Relaxed structures from a DFT study of Pt on Mg's site in MgZn7Se8 (F-43m)

They can include metastable forms and reference structures, such as a clean host or a free molecule. Learned potentials proposed many of the starting structures, and made any amorphous part.

A periodic cell (Mg7PtSe64Zn56, atomic moments summing to 1.5 μB), relaxed in r2SCAN:
128
Lattice="-11.4043 0 11.4043 0 11.4043 11.4043 -11.4043 11.4043 0" pbc="T T T"
Zn -2.807 2.793 0.015
Zn -0.015 2.794 2.811
Zn -8.566 5.743 2.833
Zn -8.588 11.393 2.818
Zn -2.933 0.039 2.933
Zn -5.717 2.879 2.852
Zn -11.43 8.581 2.857
Se -4.279 4.287 4.279
Se -7.131 7.143 4.273
Se -9.988 9.982 4.281
Se -12.845 12.839 4.298
Mg -5.7 0.013 5.7
Zn -8.547 2.88 5.681
Zn -2.853 2.879 5.718
Zn -5.701 5.723 5.7
Zn -8.559 8.56 5.704
Zn -11.414 11.405 5.709
Zn -8.561 14.243 5.694
Se -7.123 4.29 7.123
Se -4.274 7.143 7.131
Se -12.836 9.97 7.133
Se -9.985 12.829 7.134
Se -9.95 7.158 7.16
Se -7.165 9.949 7.163
Se -15.644 12.872 7.161
Se -12.861 15.669 7.175
Zn -8.471 0.048 8.469
Zn -5.683 2.88 8.547
Zn -11.39 2.796 8.592
Zn -14.244 5.676 8.566
Zn -8.556 5.704 8.555
Zn -2.835 5.743 8.565
Zn -11.406 8.55 8.556
Zn -5.706 8.561 8.558
Zn -14.256 11.408 8.553
Zn -8.557 11.406 8.556
Zn -2.818 11.394 8.587
Zn -5.694 14.244 8.561
Zn -11.408 14.264 8.557
Se -7.161 7.158 9.949
Se -9.947 9.941 9.947
Se -12.863 12.864 9.946
Se -15.631 15.67 9.945
Se -9.979 4.266 9.978
Se -12.83 7.119 9.981
Se -15.677 9.972 9.974
Se -4.282 9.983 9.988
Se -18.507 12.844 9.961
Se -7.134 12.83 9.985
Se -9.983 15.689 9.982
Se -12.816 18.581 9.993
Zn -8.597 2.793 11.388
Zn -11.405 5.693 11.405
Zn -19.958 8.591 11.38
Zn -14.254 8.552 11.405
Zn -8.556 8.55 11.406
Zn -2.859 8.583 11.429
Zn -17.101 11.408 11.394
Mg -11.404 11.403 11.405
Zn -5.71 11.407 11.414
Zn -14.253 14.264 11.402
Zn -8.558 14.264 11.407
Mg -17.124 17.087 11.412
Zn -11.406 17.129 11.405
Pt -11.409 22.523 11.408
Se -12.83 4.265 12.831
Se -9.981 7.12 12.83
Se -18.527 9.984 12.821
Se -7.133 9.971 12.837
Se -21.443 12.755 12.77
Se -15.676 12.831 12.825
Se -4.297 12.839 12.845
Se -18.6 15.603 12.85
Se -12.828 15.689 12.828
Se -9.993 18.581 12.815
Se -15.648 7.159 12.86
Se -12.863 9.943 12.863
Se -9.946 12.865 12.863
Se -7.174 15.669 12.86
Se -15.656 18.554 12.867
Se -12.959 21.405 12.96
Zn -8.567 5.676 14.244
Zn -17.105 8.561 14.25
Zn -17.12 14.242 14.248
Zn -14.253 5.704 14.253
Zn -11.405 8.552 14.254
Zn -14.253 11.407 14.252
Zn -8.554 11.408 14.256
Zn -11.403 14.264 14.252
Zn -14.263 17.099 14.261
Zn -17.123 19.941 14.258
Se -12.86 7.159 15.649
Se -15.646 9.95 15.645
Se -18.589 12.845 15.628
Se -7.16 12.872 15.644
Se -21.365 15.605 15.619
Se -9.945 15.671 15.63
Se -9.974 9.973 15.677
Se -12.826 12.832 15.676
Se -15.685 15.657 15.682
Se -18.544 18.499 15.675
Se -12.868 18.553 15.654
Se -15.68 21.317 15.68
Zn -8.554 8.541 17.096
Zn -14.251 8.561 17.104
Mg -17.107 11.408 17.107
Zn -11.396 11.409 17.099
Zn -14.251 14.244 17.117
Mg -22.799 17.094 17.094
Zn -17.11 17.088 17.108
Mg -11.412 17.089 17.122
Zn -14.258 19.94 17.121
Se -12.822 9.986 18.527
Se -9.961 12.845 18.506
Se -18.534 15.659 18.534
Se -15.675 18.499 18.543
Se -18.535 21.324 18.534
Se -15.628 12.846 18.588
Se -12.851 15.605 18.596
Se -21.348 18.562 18.564
Zn -11.384 8.593 19.958
Zn -19.955 17.103 19.954
Zn -17.096 19.945 19.956
Se -18.563 18.561 21.348
Se -21.258 21.418 21.256
Se -12.766 12.755 21.441
Se -15.616 15.604 21.365
Mg -17.092 17.093 22.799

A periodic cell (Mg3PtSe32Zn28, charge -2), relaxed in r2SCAN:
64
Lattice="0 11.4043 0 -11.4043 0 0 0 0 11.4043" pbc="T T T"
Zn -8.569 2.797 0.031
Zn -2.807 8.557 0.031
Pt -0.376 0.411 0.053
Zn -2.094 2.111 0.518
Se -9.968 1.44 1.439
Se -4.261 1.371 1.449
Se -7.13 4.256 1.424
Se -9.97 7.124 1.393
Se -4.265 7.129 1.421
Se -7.125 9.972 1.392
Se -1.435 9.97 1.414
Se -1.359 4.261 1.473
Zn -8.581 0.017 2.79
Zn -5.672 2.853 2.81
Zn -8.533 5.698 2.811
Zn -2.864 5.671 2.81
Zn -5.711 8.527 2.812
Zn -0.036 8.575 2.776
Zn -11.298 2.846 2.883
Zn -2.851 11.296 2.851
Se -7.146 1.458 4.192
Se -1.465 7.144 4.189
Se -9.971 9.959 4.233
Se -1.413 1.406 4.252
Se -9.891 4.282 4.282
Se -4.272 4.269 4.261
Se -7.134 7.128 4.267
Se -4.282 9.895 4.264
Zn -8.513 2.824 5.689
Zn -2.834 2.819 5.686
Zn -5.718 5.683 5.694
Mg 0 5.746 5.681
Zn -8.58 8.546 5.701
Zn -2.852 8.498 5.675
Mg -5.755 11.382 5.678
Zn 0.001 11.375 5.674
Se -9.934 1.395 7.073
Se -4.303 1.454 7.091
Se -7.125 4.264 7.129
Se -1.467 4.284 7.091
Se -4.286 7.107 7.118
Se -1.414 9.913 7.074
Se -9.967 7.183 7.184
Se -7.199 9.944 7.172
Zn -2.884 11.347 8.444
Zn -11.371 2.853 8.452
Zn -8.573 5.69 8.544
Zn -5.726 8.533 8.54
Zn -5.641 2.893 8.6
Zn -2.919 5.618 8.589
Zn -8.635 11.358 8.638
Zn -11.375 8.62 8.652
Se -1.535 1.509 9.61
Se -7.21 7.182 9.94
Se -4.262 9.948 9.945
Se -7.122 1.421 9.961
Se -9.972 4.24 9.954
Se -4.183 4.166 10.006
Se -1.435 7.104 9.96
Se -10.112 10.106 10.076
Mg -5.68 5.673 11.296
Zn -8.651 8.646 11.338
Zn -0.001 5.672 11.374
Zn -5.675 11.397 11.369

A periodic cell (Mg7PtSe64Zn56, charge -2), relaxed in r2SCAN:
128
Lattice="-11.4043 0 11.4043 0 11.4043 11.4043 -11.4043 11.4043 0" pbc="T T T"
Pt -0.391 0.446 0.059
Zn -2.123 2.146 0.521
Zn -5.674 2.853 2.831
Zn -2.853 5.682 2.837
Se -4.268 4.268 4.291
Se -7.128 7.126 4.27
Se -9.979 9.975 4.27
Se -12.821 12.82 4.288
Zn -5.702 5.703 5.7
Zn -14.259 8.52 5.737
Zn -8.564 8.562 5.691
Mg -17.135 11.397 5.739
Zn -11.398 11.403 5.696
Zn -14.233 14.237 5.704
Se -7.123 4.273 7.127
Se -4.273 7.123 7.127
Se -12.823 9.97 7.143
Se -9.966 12.824 7.143
Se -9.939 7.155 7.159
Se -7.158 9.937 7.159
Se -15.647 12.859 7.172
Se -12.858 15.649 7.173
Zn -8.565 5.686 8.567
Zn -11.405 8.533 8.567
Zn -5.691 8.561 8.566
Zn -14.256 11.395 8.562
Zn -8.529 11.408 8.568
Zn -17.119 14.244 8.568
Zn -11.39 14.26 8.561
Zn -14.241 17.121 8.568
Se -7.157 7.153 9.944
Se -15.649 15.65 9.948
Se -9.974 4.248 9.97
Se -12.829 7.111 9.984
Se -9.937 9.939 9.954
Se -15.678 9.973 9.993
Se -4.257 9.965 9.974
Se -18.542 12.828 9.988
Se -7.107 12.832 9.986
Se -12.858 12.861 9.955
Se -9.971 15.681 9.992
Se -12.827 18.543 9.988
Zn -11.401 5.664 11.4
Zn -14.251 8.53 11.411
Zn -8.541 8.545 11.418
Zn -17.124 11.407 11.412
Mg -11.399 11.397 11.411
Zn -5.657 11.406 11.403
Zn -14.258 14.26 11.413
Zn -8.529 14.253 11.41
Mg -17.107 17.107 11.419
Zn -11.404 17.126 11.412
Zn -20.001 14.211 11.456
Zn -14.207 20.002 11.459
Se -9.969 7.115 12.834
Se -18.549 9.981 12.824
Se -7.113 9.972 12.834
Se -15.684 12.837 12.84
Se -12.837 15.683 12.841
Se -9.98 18.55 12.822
Se -12.835 21.402 12.846
Se -12.769 4.279 12.9
Se -15.659 7.139 12.852
Se -12.858 9.939 12.871
Se -21.387 12.846 12.867
Se -4.262 12.773 12.895
Se -9.941 12.857 12.868
Se -18.571 15.657 12.871
Se -7.139 15.658 12.851
Se -15.657 18.57 12.872
Zn -17.119 8.55 14.219
Zn -19.995 11.441 14.219
Zn -8.549 17.12 14.217
Zn -11.445 20.002 14.209
Zn -11.392 8.543 14.262
Zn -14.257 11.406 14.261
Zn -8.542 11.394 14.261
Zn -22.713 14.26 14.3
Zn -17.121 14.273 14.271
Zn -11.405 14.257 14.261
Zn -19.946 17.107 14.282
Zn -14.273 17.122 14.271
Zn -17.103 19.949 14.281
Zn -14.25 22.712 14.291
Se -12.857 7.142 15.639
Se -15.656 9.931 15.633
Se -18.578 12.875 15.643
Se -7.14 12.86 15.634
Se -9.93 15.655 15.632
Se -12.873 18.581 15.639
Se -9.968 9.968 15.686
Se -12.831 12.83 15.683
Se -21.311 15.68 15.725
Se -15.693 15.691 15.687
Se -18.539 18.54 15.709
Se -15.674 21.313 15.721
Zn -14.247 8.541 17.086
Mg -17.129 11.403 17.076
Zn -11.404 11.403 17.121
Zn -8.537 14.25 17.084
Zn -19.919 14.266 17.144
Zn -14.267 14.267 17.122
Mg -22.797 17.14 17.149
Zn -17.11 17.114 17.14
Mg -11.404 17.128 17.075
Zn -19.958 19.961 17.149
Se -12.822 9.933 18.495
Se -9.933 12.821 18.492
Se -15.708 12.877 18.513
Se -12.877 15.706 18.514
Se -18.519 15.69 18.575
Se -15.687 18.522 18.572
Se -21.362 18.603 18.618
Se -18.598 21.366 18.615
Zn -14.29 11.368 19.864
Zn -11.378 14.274 19.864
Zn -17.023 14.328 20.025
Zn -14.324 17.029 20.024
Zn -19.947 17.134 19.972
Zn -17.129 19.953 19.97
Zn -22.767 20.057 20.057
Zn -20.053 22.77 20.053
Se -12.951 12.935 21.024
Se -15.554 15.56 21.45
Se -18.597 18.602 21.38
Se -21.525 21.532 21.501
Mg -17.071 17.072 22.719
Zn -20.062 20.066 22.741

A periodic cell (Mg3PtSe32Zn28, charge -2), relaxed in r2SCAN:
64
Lattice="0 11.4043 0 -11.4043 0 0 0 0 11.4043" pbc="T T T"
Zn -5.718 0.024 0.011
Mg -5.68 5.661 0.017
Zn -8.635 2.814 0.094
Pt -0.113 10.629 0.21
Se -10.038 1.371 1.385
Se -4.337 1.519 1.428
Se -1.425 4.282 1.438
Se -9.889 7.083 1.353
Se -4.259 7.152 1.448
Se -7.119 9.994 1.432
Se -7.192 4.268 1.474
Se -1.853 9.93 1.707
Zn -10.96 9.15 2.112
Zn -8.564 0.12 2.818
Zn -11.337 2.819 2.797
Zn -5.676 8.576 2.845
Zn -5.729 2.927 2.88
Zn -8.574 5.707 2.891
Zn -2.8 5.788 2.898
Zn -3.016 0.157 2.971
Se -1.364 7.239 4.165
Se -9.943 10.024 4.222
Se -7.145 1.503 4.276
Se -1.431 1.486 4.299
Se -9.968 4.256 4.28
Se -4.259 4.314 4.291
Se -7.12 7.141 4.284
Se -4.309 9.956 4.342
Zn -2.772 8.507 5.643
Zn -8.584 2.859 5.731
Zn -2.846 2.889 5.742
Zn -5.688 5.724 5.727
Mg -0.082 5.736 5.684
Zn -8.594 8.553 5.674
Zn -0.016 11.386 5.668
Mg -5.746 0.021 5.77
Se -10.002 1.422 7.132
Se -7.116 4.277 7.137
Se -4.239 7.141 7.129
Se -1.418 9.981 7.126
Se -4.23 1.468 7.185
Se -1.438 4.234 7.218
Se -9.966 7.151 7.154
Se -7.207 9.938 7.173
Zn -5.688 8.565 8.523
Zn -8.581 0.022 8.591
Zn -2.778 0.045 8.603
Zn -5.684 2.857 8.587
Zn -8.586 5.681 8.552
Zn -2.833 5.71 8.584
Zn -11.368 8.609 8.6
Zn -0.072 2.742 8.657
Se -7.091 7.101 9.895
Se -4.306 10.019 9.939
Se -7.144 1.466 9.996
Se -4.195 4.215 9.971
Se -9.994 4.253 9.977
Se -1.427 7.162 9.986
Se -9.88 9.942 9.967
Se -1.335 1.268 10.096
Zn -8.467 8.522 11.334
Zn -2.743 2.761 11.376
Zn -0.02 5.695 11.394
Zn -2.846 8.643 11.376

A periodic cell (Mg7PtSe64Zn56, charge -2), relaxed in r2SCAN:
128
Lattice="-11.4043 0 11.4043 0 11.4043 11.4043 -11.4043 11.4043 0" pbc="T T T"
Zn -10.959 9.135 2.107
Zn -5.733 2.881 2.855
Zn -8.559 5.703 2.864
Zn -2.999 0.142 2.959
Se -9.953 10.017 4.211
Se -4.289 4.294 4.284
Se -7.12 7.137 4.268
Se -12.838 12.888 4.293
Zn -8.59 8.573 5.649
Zn -11.413 11.395 5.638
Mg -5.752 0.004 5.749
Zn -8.587 2.864 5.721
Zn -2.855 2.876 5.719
Zn -5.717 5.72 5.716
Se -7.143 4.287 7.139
Se -4.281 7.139 7.133
Se -9.958 7.158 7.129
Se -7.18 9.946 7.131
Se -12.828 9.978 7.1
Se -9.978 12.826 7.097
Se -15.661 12.878 7.17
Se -12.868 15.671 7.173
Zn -11.403 8.559 8.523
Zn -14.243 11.404 8.528
Zn -8.552 11.416 8.532
Zn -11.395 14.256 8.529
Zn -8.574 0.024 8.59
Zn -5.721 2.863 8.576
Zn -8.607 5.698 8.56
Zn -5.725 8.574 8.551
Zn -14.248 17.137 8.58
Se -7.178 7.155 9.932
Se -9.941 9.949 9.935
Se -4.31 10.002 9.944
Se -12.853 12.864 9.935
Se -15.65 15.658 9.948
Se -9.97 15.679 9.95
Se -9.996 4.25 9.985
Se -12.82 7.125 9.966
Se -15.667 9.98 9.965
Se -7.126 12.838 9.959
Se -18.536 12.852 9.999
Se -12.838 18.553 9.987
Zn -11.406 5.68 11.402
Mg -5.727 5.695 11.416
Zn -14.25 8.548 11.389
Zn -8.55 8.555 11.404
Zn -2.85 8.631 11.386
Zn -17.116 11.403 11.396
Mg -11.397 11.405 11.397
Zn -5.7 11.41 11.406
Zn -14.241 14.274 11.403
Zn -8.548 14.266 11.385
Zn -11.404 17.125 11.384
Zn -20.039 14.199 11.487
Pt -11.508 22.02 11.592
Se -12.825 4.258 12.827
Se -9.976 7.124 12.834
Se -18.526 9.985 12.821
Se -7.131 9.979 12.834
Se -21.459 12.754 12.765
Se -15.668 12.834 12.82
Se -4.337 12.895 12.82
Se -12.826 15.696 12.828
Se -15.673 18.544 12.85
Se -9.882 18.476 12.755
Se -15.639 7.155 12.856
Se -12.859 9.945 12.857
Se -9.939 12.869 12.853
Se -18.58 15.637 12.87
Se -7.17 15.66 12.854
Se -13.239 21.323 13.103
Zn -14.241 5.686 14.241
Zn -17.108 8.574 14.232
Zn -19.981 11.519 14.202
Zn -22.735 14.199 14.184
Zn -11.4 14.279 14.246
Zn -11.399 8.551 14.257
Zn -14.251 11.416 14.255
Zn -8.549 11.409 14.256
Zn -17.085 14.287 14.254
Zn -19.944 17.1 14.271
Zn -14.208 17.197 14.302
Zn -17.075 19.955 14.255
Se -12.86 7.155 15.65
Se -15.637 9.945 15.647
Se -18.525 12.884 15.641
Se -21.346 15.643 15.644
Se -12.775 18.635 15.562
Se -9.971 9.974 15.683
Se -12.818 12.835 15.677
Se -7.179 12.878 15.663
Se -15.652 15.692 15.673
Se -9.96 15.661 15.662
Se -18.523 18.533 15.686
Se -15.714 21.352 15.726
Zn -14.19 19.894 17.017
Zn -14.239 8.566 17.12
Mg -17.093 11.414 17.109
Zn -11.403 11.403 17.122
Zn -19.937 14.263 17.086
Zn -14.249 14.274 17.115
Mg -22.793 17.103 17.106
Zn -17.081 17.105 17.099
Mg -11.494 17.132 17.078
Zn -19.95 19.945 17.12
Se -12.822 9.979 18.545
Se -9.99 12.833 18.544
Se -18.511 15.668 18.525
Se -15.645 18.523 18.509
Se -15.62 12.852 18.568
Se -12.839 15.604 18.6
Se -21.353 18.563 18.572
Se -18.59 21.34 18.598
Zn -17.07 14.257 19.946
Zn -19.936 17.11 19.931
Zn -14.246 17.084 19.939
Zn -17.068 19.949 19.917
Zn -14.185 11.46 20.025
Zn -22.777 20.008 20.022
Zn -11.482 14.141 20.068
Se -18.473 18.511 21.303
Se -15.59 15.6 21.352
Se -21.274 21.331 21.36
Se -12.725 12.654 21.513
Zn -19.878 19.92 22.731
Zn -14.152 14.147 22.758
Mg -17.054 17.058 22.796

A periodic cell (Mg7PtSe64Zn56, charge -2), relaxed in r2SCAN:
128
Lattice="-11.4043 0 11.4043 0 11.4043 11.4043 -11.4043 11.4043 0" pbc="T T T"
Zn -2.201 2.294 0.377
Zn -5.673 2.845 2.836
Zn -2.867 5.686 2.835
Zn -5.721 8.536 2.822
Zn -8.594 11.388 2.808
Se -4.263 4.258 4.289
Se -7.137 7.109 4.266
Se -9.989 9.963 4.262
Se -12.808 12.817 4.286
Mg -5.764 11.381 5.637
Zn -8.564 2.843 5.729
Zn -5.713 5.684 5.69
Zn -14.237 8.523 5.723
Zn -8.581 8.535 5.682
Zn -2.858 8.511 5.667
Mg -17.096 11.405 5.71
Zn -11.387 11.398 5.706
Zn -14.226 14.235 5.711
Mg -11.393 17.125 5.735
Se -7.114 4.257 7.139
Se -9.955 7.141 7.148
Se -4.28 7.099 7.121
Se -7.176 9.918 7.145
Se -12.804 9.963 7.147
Se -9.954 12.817 7.146
Se -15.627 12.851 7.181
Se -12.847 15.64 7.18
Zn -3.025 11.193 8.376
Zn -8.567 5.685 8.536
Zn -5.735 8.512 8.543
Zn -17.083 8.521 8.568
Zn -11.391 8.521 8.579
Zn -14.235 11.381 8.572
Zn -8.523 11.394 8.573
Zn -17.095 14.235 8.582
Zn -11.378 14.249 8.571
Zn -14.235 17.116 8.571
Zn -11.015 2.285 9.208
Se -7.173 7.129 9.949
Se -9.897 4.291 10.046
Se -12.82 7.093 9.986
Se -9.925 9.931 9.96
Se -4.322 9.889 9.983
Se -15.66 9.963 10.001
Se -18.52 12.817 9.998
Se -7.097 12.825 9.983
Se -12.845 12.852 9.962
Se -15.626 15.64 9.959
Se -9.957 15.675 9.993
Se -12.815 18.544 9.987
Pt -11.619 0.801 11.191
Zn -11.384 5.689 11.422
Zn -14.228 8.52 11.414
Zn -8.529 8.544 11.425
Zn -17.101 11.397 11.419
Mg -11.386 11.387 11.42
Zn -5.653 11.412 11.402
Zn -14.236 14.248 11.429
Zn -8.526 14.239 11.416
Mg -17.069 17.128 11.413
Zn -11.395 17.118 11.411
Zn -19.909 14.258 11.492
Zn -14.162 20.036 11.459
Se -12.752 21.523 12.734
Se -18.545 9.962 12.817
Se -7.099 9.975 12.842
Se -12.812 15.674 12.848
Se -9.981 18.553 12.824
Se -12.76 4.292 12.908
Se -15.659 7.141 12.852
Se -9.949 7.124 12.857
Se -12.846 9.929 12.881
Se -15.659 12.815 12.851
Se -9.929 12.847 12.877
Se -4.232 12.784 12.884
Se -21.354 12.863 12.857
Se -7.144 15.65 12.861
Se -18.497 15.674 12.903
Se -15.608 18.589 12.861
Zn -8.575 17.098 14.232
Zn -11.466 20.049 14.155
Zn -11.38 8.544 14.278
Zn -14.233 11.392 14.284
Zn -8.533 11.388 14.274
Zn -11.39 14.238 14.281
Zn -22.718 14.258 14.301
Zn -17.07 14.257 14.293
Zn -19.925 17.105 14.283
Zn -14.248 17.119 14.275
Zn -17.077 19.948 14.27
Zn -14.205 22.71 14.254
Se -12.857 7.129 15.633
Se -15.66 9.917 15.631
Se -18.601 12.863 15.608
Se -12.837 18.597 15.618
Se -9.963 9.973 15.707
Se -12.822 12.824 15.709
Se -7.15 12.868 15.655
Se -9.944 15.648 15.662
Se -21.304 15.674 15.711
Se -15.648 15.678 15.702
Se -18.504 18.531 15.703
Se -15.633 21.328 15.686
Zn -19.915 14.258 17.14
Zn -17.075 17.101 17.133
Mg -11.471 17.082 17.119
Zn -19.938 19.945 17.13
Zn -11.403 11.411 17.153
Zn -14.199 14.307 17.202
Se -12.822 9.888 18.484
Se -15.74 12.844 18.467
Se -9.92 12.782 18.575
Se -12.765 15.596 18.629
Se -18.504 15.677 18.562
Se -15.645 18.511 18.564
Se -21.345 18.585 18.599
Se -18.524 21.326 18.577
Zn -17.005 14.304 20.011
Zn -14.253 16.961 19.957
Zn -19.931 17.118 19.961
Zn -22.744 20.034 20.042
Zn -19.955 22.707 20.005
Se -13.273 12.892 20.933
Se -15.58 15.596 21.446
Se -18.59 18.596 21.373
Se -21.475 21.52 21.456
Mg -17.09 17.082 22.74
Zn -20.054 20.047 22.742

A periodic cell (Mg7PtSe64Zn56, charge -1, atomic moments summing to 0.8 μB), relaxed in r2SCAN:
128
Lattice="-11.4043 0 11.4043 0 11.4043 11.4043 -11.4043 11.4043 0" pbc="T T T"
Zn -8.65 8.649 0.004
Zn -5.649 2.832 2.831
Zn -8.525 5.694 2.846
Zn -14.183 11.373 2.84
Zn -11.336 8.491 2.953
Se -4.256 4.274 4.272
Se -7.115 7.13 4.278
Se -9.942 9.995 4.301
Se -12.805 12.836 4.275
Zn -8.526 2.848 5.692
Mg -11.386 5.699 5.716
Zn -5.687 5.702 5.698
Zn -14.269 8.567 5.725
Zn -8.535 8.569 5.708
Mg -17.126 11.391 5.734
Zn -11.397 11.41 5.7
Zn -14.238 14.242 5.697
Se -7.114 4.279 7.129
Se -4.265 7.129 7.124
Se -12.827 9.986 7.143
Se -9.967 12.838 7.136
Se -9.926 7.167 7.167
Se -7.14 9.951 7.17
Se -15.649 12.865 7.165
Se -12.859 15.645 7.163
Zn -11.339 2.932 8.509
Zn -14.268 5.719 8.568
Zn -8.534 5.71 8.568
Zn -17.138 8.574 8.576
Zn -11.396 8.557 8.556
Zn -5.674 8.572 8.563
Zn -0.004 8.6 8.595
Zn -14.259 11.413 8.563
Zn -8.536 11.416 8.554
Zn -17.119 14.244 8.572
Zn -11.396 14.263 8.558
Zn -14.249 17.105 8.558
Zn -8.652 0.005 8.652
Se -7.137 7.173 9.948
Se -9.933 9.952 9.948
Se -15.65 15.647 9.947
Se -9.94 4.296 9.996
Se -12.824 7.138 9.987
Se -15.687 9.99 9.992
Se -4.252 9.984 9.978
Se -18.552 12.842 10.001
Se -7.108 12.836 9.983
Se -12.858 12.869 9.956
Se -9.975 15.687 9.991
Se -12.829 18.519 9.975
Pt -0.588 11.242 11.261
Zn -14.182 2.831 11.376
Zn -11.394 5.698 11.409
Zn -14.258 8.563 11.408
Zn -8.535 8.56 11.408
Zn -17.13 11.422 11.42
Mg -11.398 11.406 11.406
Zn -5.666 11.408 11.402
Zn -14.259 14.264 11.414
Zn -8.54 14.26 11.404
Mg -17.109 17.1 11.419
Zn -11.41 17.119 11.417
Zn -14.209 19.984 11.407
Zn -20.018 14.201 11.502
Se -12.805 4.27 12.836
Se -9.965 7.139 12.834
Se -18.553 10 12.842
Se -7.109 9.985 12.832
Se -21.46 12.769 12.773
Se -15.688 12.847 12.845
Se -4.214 12.812 12.819
Se -12.837 15.688 12.846
Se -9.962 18.515 12.849
Se -15.649 7.163 12.86
Se -12.861 9.955 12.868
Se -9.94 12.868 12.863
Se -7.131 15.634 12.863
Se -18.574 15.656 12.876
Se -15.655 18.564 12.865
Se -12.827 21.187 12.98
Zn -14.237 5.698 14.236
Zn -17.118 8.572 14.237
Zn -20.018 11.499 14.2
Zn -22.723 14.211 14.21
Zn -11.396 8.561 14.257
Zn -14.259 11.419 14.259
Zn -8.539 11.411 14.253
Zn -17.124 14.278 14.276
Zn -11.402 14.265 14.257
Zn -19.948 17.114 14.274
Zn -14.271 17.126 14.268
Zn -17.091 19.957 14.264
Se -12.857 7.161 15.642
Se -15.65 9.948 15.641
Se -7.13 12.862 15.637
Se -9.93 15.648 15.648
Se -9.971 9.991 15.681
Se -12.834 12.847 15.684
Se -18.572 12.877 15.656
Se -21.344 15.661 15.659
Se -15.692 15.698 15.698
Se -12.879 18.544 15.702
Se -18.538 18.557 15.701
Se -15.648 21.361 15.662
Zn -14.248 8.562 17.097
Zn -8.564 8.571 17.135
Mg -17.11 11.418 17.094
Zn -11.406 11.419 17.11
Zn -19.947 14.278 17.109
Zn -14.267 14.273 17.118
Mg -22.802 17.115 17.114
Zn -17.119 17.128 17.125
Se -12.829 9.977 18.514
Se -9.961 12.844 18.516
Se -15.66 12.868 18.553
Se -18.538 15.702 18.556
Se -12.878 15.685 18.557
Se -21.367 18.586 18.585
Se -15.701 18.555 18.562
Se -18.618 21.379 18.621
Zn -14.22 11.42 19.958
Zn -17.091 14.271 19.953
Zn -19.967 17.139 19.973
Se -12.833 12.956 21.2
Se -15.644 15.654 21.364
Se -18.613 18.615 21.382
Se -21.533 21.455 21.46
Mg -17.122 17.13 22.793

A periodic cell (Mg7PtSe64Zn56, charge -1, atomic moments summing to 0.8 μB), relaxed in r2SCAN:
128
Lattice="-11.4043 0 11.4043 0 11.4043 11.4043 -11.4043 11.4043 0" pbc="T T T"
Zn -11.117 8.988 2.383
Zn -0.006 2.762 2.767
Zn -5.736 2.886 2.855
Zn -8.558 5.72 2.863
Zn -3.046 0.129 2.971
Se -4.277 4.293 4.276
Se -7.109 7.142 4.269
Se -9.936 10.021 4.273
Se -12.858 12.852 4.29
Mg -5.748 0.018 5.744
Zn -8.578 2.867 5.716
Zn -2.857 2.886 5.721
Zn -5.699 5.717 5.711
Zn -8.568 8.541 5.69
Zn -11.417 11.406 5.684
Se -7.133 4.289 7.131
Se -9.959 7.149 7.15
Se -4.27 7.15 7.129
Se -7.174 9.948 7.145
Se -12.831 9.975 7.11
Se -9.977 12.84 7.105
Se -15.65 12.879 7.165
Se -12.863 15.678 7.172
Zn -8.543 0.054 8.545
Zn -17.071 8.555 8.517
Zn -11.398 8.563 8.537
Zn -14.237 11.419 8.535
Zn -8.554 11.421 8.537
Zn -11.389 14.272 8.535
Zn -5.691 2.884 8.557
Zn -8.587 5.693 8.56
Zn -2.835 5.754 8.568
Zn -5.722 8.565 8.551
Se -7.175 7.152 9.941
Se -9.942 9.953 9.936
Se -4.306 10.011 9.942
Se -12.844 12.875 9.932
Se -15.634 15.676 9.945
Se -10.001 4.249 9.972
Se -12.826 7.124 9.961
Se -15.659 9.983 9.959
Se -7.128 12.847 9.954
Se -18.508 12.85 9.973
Se -9.968 15.697 9.955
Se -12.823 18.591 9.993
Zn -8.643 2.76 11.397
Mg -17.061 5.671 11.401
Zn -11.415 5.683 11.39
Mg -5.748 5.667 11.413
Zn -19.861 8.54 11.351
Zn -14.241 8.554 11.387
Zn -8.562 8.551 11.398
Zn -2.925 8.579 11.382
Zn -17.083 11.416 11.391
Mg -11.399 11.409 11.396
Zn -5.716 11.414 11.398
Zn -14.231 14.281 11.389
Zn -8.548 14.271 11.382
Zn -11.399 17.13 11.386
Pt -11.32 22.155 11.759
Se -12.831 4.252 12.813
Se -9.99 7.119 12.819
Se -18.489 9.985 12.822
Se -7.145 9.982 12.823
Se -21.436 12.684 12.779
Se -15.655 12.846 12.816
Se -9.937 12.871 12.846
Se -4.332 12.895 12.809
Se -18.626 15.589 12.842
Se -12.818 15.704 12.821
Se -9.906 18.526 12.765
Se -15.621 7.155 12.857
Se -12.855 9.946 12.854
Se -7.175 15.669 12.853
Se -15.69 18.538 12.859
Se -13.199 21.367 13.034
Zn -14.228 5.693 14.247
Zn -8.579 5.673 14.238
Zn -17.073 8.569 14.242
Zn -11.402 8.551 14.25
Zn -5.72 8.55 14.25
Zn -19.931 11.442 14.233
Zn -14.237 11.422 14.247
Zn -17.09 14.278 14.236
Zn -11.389 14.275 14.235
Zn -8.558 11.414 14.254
Zn -14.203 17.182 14.295
Se -12.755 18.655 15.547
Se -15.615 9.951 15.649
Se -18.531 12.878 15.64
Se -21.383 15.6 15.604
Se -12.848 7.155 15.651
Se -9.982 9.978 15.674
Se -12.815 12.842 15.67
Se -7.179 12.879 15.656
Se -15.662 15.695 15.66
Se -9.951 15.663 15.651
Se -18.563 18.512 15.666
Se -15.729 21.336 15.714
Zn -14.195 19.908 17.029
Zn -8.566 8.544 17.102
Zn -14.219 8.569 17.119
Mg -17.092 11.402 17.107
Zn -11.402 11.411 17.111
Zn -19.951 14.266 17.075
Zn -14.254 14.268 17.103
Mg -22.788 17.093 17.097
Zn -17.098 17.114 17.084
Mg -11.46 17.133 17.072
Se -9.994 12.848 18.537
Se -18.53 15.682 18.508
Se -15.656 18.528 18.498
Se -12.815 9.998 18.552
Se -15.63 12.858 18.562
Se -12.85 15.631 18.568
Se -21.367 18.579 18.577
Se -18.589 21.337 18.577
Zn -17.086 14.271 19.931
Zn -19.939 17.126 19.93
Zn -14.256 17.094 19.933
Zn -14.186 11.484 20.019
Zn -11.486 14.184 20.027
Zn -22.762 20.044 20.012
Se -15.614 15.62 21.341
Se -18.487 18.526 21.311
Se -21.239 21.391 21.382
Se -12.734 12.719 21.476
Zn -14.176 14.18 22.734
